First-principles data

When the gas-phase reaction GaMe2(OH) → GaMe(OH) + Me is calculated with ωB97M(2)//PBE0-D3(BJ) (remark: not checked against measurements), the enthalpy of bond dissociation at 298 K is 315.7 kJ mol⁻¹. We ran LAK on r2SCAN geometries on an H atom (neighbours In at 1.78 Å (which has 4 O); nearest O at 2.45 and 2.47 Å) at an O vacancy holding one H (charge 0; as H on metal; the missing O was bonded to 2 In and 2 Zn; nearest metals In at 2.0 Å, Zn at 2.0 Å, In at 2.2 Å, Zn at 2.7 Å and Ga at 3.6 Å) in amorphous In-Ga-Zn oxide (In:Ga:Zn = 5:1:6) (remark: not checked against measurements; a learned potential made the glass; this form is never the stable one in HSE06) and found that its isotropic hyperfine coupling a_iso(¹H) is 60.4 MHz, its ¹H A-tensor principal value (smallest by absolute value) is 59.1 MHz, its ¹H hyperfine interaction along the principal axis of second-strongest coupling is 59.5 MHz and its largest-magnitude eigenvalue of the ¹H hyperfine matrix is 62.5 MHz.